Calculated properties

Calculations on thallium-doped SiGe (F-43m) with a dopant concentration of 3.7×10²⁰ atoms/cm³ (1.56% of the germanium replaced) (chemically ordered alloy, periodic neutral impurities, r2SCAN lattice of the undoped host, spin-orbit coupling neglected) with TASK on r2SCAN geometries (remark: not checked against measurements) yield a band velocity renormalization v/v_undoped at the Fermi surface (corrected for Brillouin-zone folding) of 0.93, an unfolded spectral weight at the Fermi level of 78 %, a Tl band character at EF of 6.8 % and a pre-doping band weight on the replaced atom at EF of 1.0 %. Calculations on the R3m phase of InGaZnO4 with zirconium impurities occupying 6.25% of the zinc lattice sites (7.7×10²⁰ per cm³) (Ga and Zn ordered into separate layers, periodic impurities in the neutral charge state, lattice vectors from r2SCAN before doping, SOC off) with TASK on r2SCAN geometries (remark: not checked against measurements) yield a band velocity renormalization v/v_undoped at the Fermi surface (corrected for Brillouin-zone folding) of 1, an unfolded spectral weight at the Fermi level of 98 %, a Zr band character at EF of 0.5 % and a pre-doping band weight on the replaced atom at EF of 0.5 %. Calculations on monoclinic β-Ga2O3 (C2/m) with 2.5% of the Ga atoms replaced by In (9.5×10²⁰ cm⁻³) (ordered array of neutral impurities, 6 nearest-neighbor O, pure host's r2SCAN lattice, spin-orbit coupling neglected) with HSE06 on r2SCAN geometries (remark: not checked against measurements) yield a folding-corrected conduction band slope dE/dk relative to the undoped band's, at the energy one electron per dopant would fill up to of 1, a spectral weight of the unfolded conduction band at the hypothetical EF for n = N_dopant of 99 %, an In character of the conduction band at the Fermi level corresponding to one electron per dopant of 1.9 % and a pre-doping CB weight on the replaced atom at EF for 1 e⁻ per dopant of 1.3 %. With LAK on r2SCAN geometries, we obtain for selenium-doped InP (F-43m) with a dopant concentration of 3.1×10²⁰ atoms/cm³ (1.56% of the phosphorus replaced) (non-SOC calculation, ordered array of charge-neutral dopants, undoped r2SCAN+rVV10 cell parameters) (remark: not checked against measurements) a band velocity renormalization v/v_undoped at the Fermi surface (corrected for Brillouin-zone folding) of 0.98, an unfolded spectral weight at the Fermi level of 98 %, a Se band character at EF of 3.0 % and a pre-doping band weight on the replaced atom at EF of 0.6 %. Calculations on beta-Ga2O3 (C2/m) containing 1.6×10²¹ antimony atoms per cubic centimeter in place of 4.17% of its gallium atoms (neutral dopant in a periodic supercell, site coordinated by 6 O, undoped r2SCAN lattice parameters, Cs site symmetry, without SOC) with r2SCAN (remark: not checked against measurements; another form is close in energy, and other methods may prefer it) yield a folding-corrected conduction band slope dE/dk relative to the undoped band's, at the energy one electron per dopant would fill up to of 0.94, a spectral weight of the unfolded conduction band at the hypothetical EF for n = N_dopant of 81 %, a Sb character of the conduction band at the Fermi level corresponding to one electron per dopant of 3.5 % and a pre-doping CB weight on the replaced atom at EF for 1 e⁻ per dopant of 2.0 %. Calculations on beta-Ga2O3 (C2/m) containing 3.2×10²¹ antimony atoms per cubic centimeter in place of 8.33% of its gallium atoms (neutral dopant in a periodic supercell, site coordinated by 6 O, undoped r2SCAN lattice parameters, Cs site symmetry, without SOC) with HSE06 on r2SCAN geometries (remark: not checked against measurements) yield a folding-corrected conduction band slope dE/dk relative to the undoped band's, at the energy one electron per dopant would fill up to of 0.83, a spectral weight of the unfolded conduction band at the hypothetical EF for n = N_dopant of 66 %, a Sb character of the conduction band at the Fermi level corresponding to one electron per dopant of 11 % and a pre-doping CB weight on the replaced atom at EF for 1 e⁻ per dopant of 4.1 %. Calculations on arsenic-doped 4H-SiC (P6_3mc) containing 1.3×10²¹ cm⁻³ of substitutional As_C (2.78% of that sublattice) (r2SCAN cell dimensions of the dopant-free crystal, periodic neutral dopants, h site 4-fold coordinated by Si, local point group 3m, spin-orbit effects excluded) with LAK on r2SCAN geometries (remark: not checked against measurements; another form is close in energy, and other methods may prefer it) yield a band velocity renormalization v/v_undoped at the Fermi surface (corrected for Brillouin-zone folding) of 0.99, an unfolded spectral weight at the Fermi level of 79 %, an As band character at EF of 2.9 % and a pre-doping band weight on the replaced atom at EF of 0.7 %. Calculations on 2H-WS2 (space group P63/mmc) with As replacing 2.08% of the S atoms (7.7×10²⁰ cm⁻³) (bulk layered structure, periodically repeated neutral impurities, r2SCAN+rVV10 lattice of the pure host, spin-orbit coupling not included) with TASK on r2SCAN+rVV10 geometries (remark: not checked against measurements) yield a band velocity renormalization v/v_undoped at the Fermi surface (corrected for Brillouin-zone folding) of 0.97, an unfolded spectral weight at the Fermi level of 91 %, an As band character at EF of 3.2 % and a pre-doping band weight on the replaced atom at EF of 0.7 %. With r2SCAN, we obtain for Si3Ge:Ga (P-4m2, [Ga] = 3.8×10²⁰ cm⁻³, 3.12% of Ge sites) (chemically ordered alloy, periodic neutral impurities, r2SCAN lattice of the undoped host, spin-orbit coupling neglected) (remark: not checked against measurements) a band velocity renormalization v/v_undoped at the Fermi surface (corrected for Brillouin-zone folding) of 0.98, an unfolded spectral weight at the Fermi level of 93 %, a Ga band character at EF of 3.6 % and a pre-doping band weight on the replaced atom at EF of 1.1 %. Calculations on beta-Ga2O3 (C2/m) containing 1.6×10²¹ silicon atoms per cubic centimeter in place of 4.17% of its gallium atoms (neutral dopant in a periodic supercell, site coordinated by 4 O, undoped r2SCAN lattice parameters, Cs site symmetry, without SOC) with r2SCAN (remark: not checked against measurements) yield a band velocity renormalization v/v_undoped at the Fermi surface (corrected for Brillouin-zone folding) of 0.99, an unfolded spectral weight at the Fermi level of 98 %, a Si band character at EF of 0.8 % and a pre-doping band weight on the replaced atom at EF of 2.0 %. Calculations on GaN:Zn (P6_3mc, N_Zn = 9.2×10²⁰ cm⁻³, substitutional on 2.08% of the Ga sublattice) (neutral dopants in a periodic supercell, undoped r2SCAN lattice parameters, without SOC) with r2SCAN (remark: not checked against measurements) yield a band velocity renormalization v/v_undoped at the Fermi surface (corrected for Brillouin-zone folding) of 0.89, an unfolded spectral weight at the Fermi level of 76 %, a Zn band character at EF of 5.8 % and a pre-doping band weight on the replaced atom at EF of 0.5 %. Calculations on InP (F-43m) with S on 1.56% of the P sites (3.1×10²⁰ cm⁻³) (periodic array of neutral dopants, at the undoped r2SCAN+rVV10 lattice, no spin-orbit coupling) with r2SCAN (remark: not checked against measurements) yield a band velocity renormalization v/v_undoped at the Fermi surface (corrected for Brillouin-zone folding) of 0.98, an unfolded spectral weight at the Fermi level of 97 %, a S band character at EF of 2.8 % and a pre-doping band weight on the replaced atom at EF of 0.6 %. Calculations on the R3m phase of InGaZnO4 with germanium impurities occupying 6.25% of the indium lattice sites (7.7×10²⁰ per cm³) (Ga and Zn ordered into separate layers, periodic impurities in the neutral charge state, lattice vectors from r2SCAN before doping, SOC off) with LAK on r2SCAN geometries (remark: not checked against measurements) yield a band velocity renormalization v/v_undoped at the Fermi surface (corrected for Brillouin-zone folding) of 0.99, an unfolded spectral weight at the Fermi level of 97 %, a Ge band character at EF of 2.5 % and a pre-doping band weight on the replaced atom at EF of 1.8 %. With HSE06 on r2SCAN geometries, we obtain for R3m-phase InGaZnO4 doped on the In site at Tl/(Tl + In) = 11.1 at.% (1.4×10²¹ Tl atoms/cm³) (Ga and Zn ordered into separate layers, periodic impurities in the neutral charge state, lattice vectors from r2SCAN before doping, SOC off) (remark: not checked against measurements) a folding-corrected conduction band slope dE/dk relative to the undoped band's, at the energy one electron per dopant would fill up to of 0.94, a spectral weight of the unfolded conduction band at the hypothetical EF for n = N_dopant of 85 %, a Tl character of the conduction band at the Fermi level corresponding to one electron per dopant of 16 % and a pre-doping CB weight on the replaced atom at EF for 1 e⁻ per dopant of 2.9 %. With r2SCAN, we obtain for SnO2:Mo (P42/mnm, 2.08% of Sn sites, [Mo] = 5.7×10²⁰ cm⁻³) (neutral dopants in a periodic supercell, undoped r2SCAN lattice parameters, without SOC) (remark: not checked against measurements; dopant states pin the Fermi level, so the carrier count is an estimate) a folding-corrected conduction band slope dE/dk relative to the undoped band's, at the energy one electron per dopant would fill up to of 0.98, a spectral weight of the unfolded conduction band at the hypothetical EF for n = N_dopant of 98 %, a Mo character of the conduction band at the Fermi level corresponding to one electron per dopant of 0.3 % and a pre-doping CB weight on the replaced atom at EF for 1 e⁻ per dopant of 1.1 %. Calculations on ZnO:Zr (P6_3mc, N_Zr = 8.8×10²⁰ cm⁻³, substitutional on 2.08% of the Zn sublattice) (neutral dopants in a periodic supercell, undoped r2SCAN lattice parameters, without SOC) with r2SCAN (remark: not checked against measurements) yield a band velocity renormalization v/v_undoped at the Fermi surface (corrected for Brillouin-zone folding) of 0.99, an unfolded spectral weight at the Fermi level of 97 %, a Zr band character at EF of 0.9 % and a pre-doping band weight on the replaced atom at EF of 0.9 %. Calculations on SnO2:W (P42/mnm, 3.12% of Sn sites, [W] = 8.6×10²⁰ cm⁻³) (neutral dopants in a periodic supercell, undoped r2SCAN lattice parameters, without SOC) with TASK on r2SCAN geometries (remark: not checked against measurements; dopant states pin the Fermi level, so the carrier count is an estimate) yield a folding-corrected conduction band slope dE/dk relative to the undoped band's, at the energy one electron per dopant would fill up to of 0.97, a spectral weight of the unfolded conduction band at the hypothetical EF for n = N_dopant of 97 %, a W character of the conduction band at the Fermi level corresponding to one electron per dopant of 0.7 % and a pre-doping CB weight on the replaced atom at EF for 1 e⁻ per dopant of 1.7 %. With r2SCAN, we obtain for ZnO (P63mc) with In on 2.08% of the Zn sites (8.8×10²⁰ cm⁻³) (periodic array of neutral dopants, at the undoped r2SCAN lattice, no spin-orbit coupling) (remark: not checked against measurements) a band velocity renormalization v/v_undoped at the Fermi surface (corrected for Brillouin-zone folding) of 0.98, an unfolded spectral weight at the Fermi level of 93 %, an In band character at EF of 6.7 % and a pre-doping band weight on the replaced atom at EF of 0.9 %. Calculations on R3m-phase InGaZnO4 doped on the Zn site at Hf/(Hf + Zn) = 11.1 at.% (1.4×10²¹ Hf atoms/cm³) (Ga and Zn ordered into separate layers, periodic impurities in the neutral charge state, lattice vectors from r2SCAN before doping, SOC off) with HSE06 on r2SCAN geometries (remark: not checked against measurements) yield a band velocity renormalization v/v_undoped at the Fermi surface (corrected for Brillouin-zone folding) of 1.04, an unfolded spectral weight at the Fermi level of 98 %, a Hf band character at EF of 1.1 % and a pre-doping band weight on the replaced atom at EF of 1.2 %. Calculations on SnO2 (P42/mnm) with Ce on 6.25% of the Sn sites (1.7×10²¹ cm⁻³) (periodic array of neutral dopants, at the undoped r2SCAN lattice, no spin-orbit coupling) with LAK on r2SCAN geometries (remark: not checked against measurements) yield a folding-corrected conduction band slope dE/dk relative to the undoped band's, at the energy one electron per dopant would fill up to of 0.96, a spectral weight of the unfolded conduction band at the hypothetical EF for n = N_dopant of 78 %, a Ce character of the conduction band at the Fermi level corresponding to one electron per dopant of 5.7 % and a pre-doping CB weight on the replaced atom at EF for 1 e⁻ per dopant of 3.4 %. Calculations on 4H-SiC (P63mc) with Al on 1.56% of the C sites (7.6×10²⁰ cm⁻³) (periodic array of neutral dopants, site beside 4 Si (hexagonal), at the undoped r2SCAN lattice, site symmetry 3m, no spin-orbit coupling) with TASK on r2SCAN geometries (remark: not checked against measurements; another form is close in energy, and other methods may prefer it) yield a band velocity relative to the undoped band's (corrected for the array's band folding, valence band, at the level that one hole per dopant would reach) of 0.92, a retained unfolding weight (valence band, at the level for 1 hole per dopant) of 80 %, a share of the band on Al (valence band, at the level that one hole per dopant would reach) of 0.3 % and a share of the band on the replaced atom before doping (valence band, at the level that one hole per dopant would reach) of 1.2 %. Calculations on Tl-doped Ge (Fd-3m, 6.8×10²⁰ cm⁻³, 1.56 at.% substitutional Tl) (periodic charge-neutral doping, pristine r2SCAN lattice constants, SOC not included, using the L-valley conduction band edge) with TASK on r2SCAN geometries (remark: not checked against measurements) yield a band velocity renormalization v/v_undoped at the Fermi surface (corrected for Brillouin-zone folding) of 0.99, an unfolded spectral weight at the Fermi level of 81 %, a Tl band character at EF of 6.0 % and a pre-doping band weight on the replaced atom at EF of 1.6 %. Calculations on diamond-structure Ge (Fd-3m) in which Sb replaces 0.463% of the atoms (N_Sb = 2.0×10²⁰ cm⁻³) (periodic arrangement of neutral dopant atoms, undoped bulk r2SCAN cell dimensions, without spin-orbit coupling, E_CBM evaluated at L) with LAK on r2SCAN geometries (remark: not checked against measurements) yield a band velocity renormalization v/v_undoped at the Fermi surface (corrected for Brillouin-zone folding) of 1, an unfolded spectral weight at the Fermi level of 99 %, a Sb band character at EF of 1.3 % and a pre-doping band weight on the replaced atom at EF of 0.5 %. With HSE06 on r2SCAN geometries, we obtain for beta-Ga2O3 (C2/m) containing 3.2×10²¹ silicon atoms per cubic centimeter in place of 8.33% of its gallium atoms (ordered array of neutral impurities, 4 nearest-neighbor O, pure host's r2SCAN lattice, spin-orbit coupling neglected) (remark: not checked against measurements) a band velocity renormalization v/v_undoped at the Fermi surface (corrected for Brillouin-zone folding) of 1.03, an unfolded spectral weight at the Fermi level of 95 %, a Si band character at EF of 1.7 % and a pre-doping band weight on the replaced atom at EF of 3.6 %. Calculations on the R3m phase of InGaZnO4 with antimony impurities occupying 6.25% of the zinc lattice sites (7.7×10²⁰ per cm³) (crystal with separate Ga and Zn layers, neutral dopants in a periodic supercell, undoped r2SCAN lattice parameters, Cs site symmetry, without SOC) with LAK on r2SCAN geometries (remark: not checked against measurements) yield a band velocity renormalization v/v_undoped at the Fermi surface (corrected for Brillouin-zone folding) of 0.87, an unfolded spectral weight at the Fermi level of 88 %, a Sb band character at EF of 2.4 % and a pre-doping band weight on the replaced atom at EF of 0.5 %. Calculations on Ge-doped 4H-SiC (P6₃mc, 0.781% of C sites substituted, 3.8×10²⁰ cm⁻³) (neutral impurity under periodic boundary conditions, cubic-like (k) site surrounded by 4 Si, site-symmetry group 3m, cell held at the undoped r2SCAN lattice, without spin-orbit coupling) with r2SCAN (remark: not checked against measurements; another form is close in energy, and other methods may prefer it) yield a folding-corrected conduction band slope dE/dk relative to the undoped band's, at the energy one electron per dopant would fill up to of 0.97, a spectral weight of the unfolded conduction band at the hypothetical EF for n = N_dopant of 94 %, a Ge character of the conduction band at the Fermi level corresponding to one electron per dopant of 0.6 % and a pre-doping CB weight on the replaced atom at EF for 1 e⁻ per dopant of 0.4 %. Calculations on the R3m phase of InGaZnO4 with silicon impurities occupying 6.25% of the indium lattice sites (7.7×10²⁰ per cm³) (Ga and Zn ordered into separate layers, periodic impurities in the neutral charge state, lattice vectors from r2SCAN before doping, SOC off) with TASK on r2SCAN geometries (remark: not checked against measurements) yield a band velocity renormalization v/v_undoped at the Fermi surface (corrected for Brillouin-zone folding) of 0.99, an unfolded spectral weight at the Fermi level of 98 %, a Si band character at EF of 0.7 % and a pre-doping band weight on the replaced atom at EF of 1.7 %. With TASK on r2SCAN geometries, we obtain for 3C-SiC (F-43m) with Bi on 6.25% of the C sites (3.0×10²¹ cm⁻³) (periodic array of neutral dopants, at the undoped r2SCAN lattice, no spin-orbit coupling) (remark: not checked against measurements; the mass is rough, as the band is strongly mixed) a band velocity renormalization v/v_undoped at the Fermi surface (corrected for Brillouin-zone folding) of 1.05. Calculations on the P42/mnm phase of SnO2 containing 1.7×10²¹ germanium atoms per cm³ in place of 6.25% of its tin atoms (neutral dopants in a periodic supercell, undoped r2SCAN lattice parameters, without SOC) with LAK on r2SCAN geometries (remark: not checked against measurements) yield a folding-corrected conduction band slope dE/dk relative to the undoped band's, at the energy one electron per dopant would fill up to of 1, a spectral weight of the unfolded conduction band at the hypothetical EF for n = N_dopant of 98 %, a Ge character of the conduction band at the Fermi level corresponding to one electron per dopant of 4.0 % and a pre-doping CB weight on the replaced atom at EF for 1 e⁻ per dopant of 3.4 %. Calculations on Si3Ge (P-4m2) doped to a level of 2.5×10²⁰/cm³ by replacing 0.694% of its Si with P (ordered alloy, periodic array of neutral dopants, site beside 4 Si, at the undoped r2SCAN lattice, site symmetry -42m, no spin-orbit coupling) with TASK on r2SCAN geometries (remark: not checked against measurements; another form is close in energy, and other methods may prefer it) yield a band velocity renormalization v/v_undoped at the Fermi surface (corrected for Brillouin-zone folding) of 1, an unfolded spectral weight at the Fermi level of 99 %, a P band character at EF of 0.6 % and a pre-doping band weight on the replaced atom at EF of 0.2 %. With LAK on r2SCAN geometries, we obtain for Si3Ge (P-4m2) doped with phosphorus to 1.5×10²¹ atoms/cm³ (occupying 12.5% of the Ge sites) (chemically ordered alloy, periodic neutral impurities, r2SCAN lattice of the undoped host, spin-orbit coupling neglected) (remark: not checked against measurements) a band velocity renormalization v/v_undoped at the Fermi surface (corrected for Brillouin-zone folding) of 0.98, an unfolded spectral weight at the Fermi level of 94 %, a P band character at EF of 8.4 % and a pre-doping band weight on the replaced atom at EF of 4.4 %. Calculations on oxygen-doped GaAs (F-43m) with a dopant concentration of 3.4×10²⁰ atoms/cm³ (1.56% of the arsenic replaced) (neutral dopants in a periodic supercell, undoped r2SCAN lattice parameters, without SOC) with TASK on r2SCAN geometries (remark: not checked against measurements) yield a folding-corrected conduction band slope dE/dk relative to the undoped band's, at the energy one electron per dopant would fill up to of 0.72, a spectral weight of the unfolded conduction band at the hypothetical EF for n = N_dopant of 87 %, an O character of the conduction band at the Fermi level corresponding to one electron per dopant of 3.0 % and a pre-doping CB weight on the replaced atom at EF for 1 e⁻ per dopant of 0.6 %.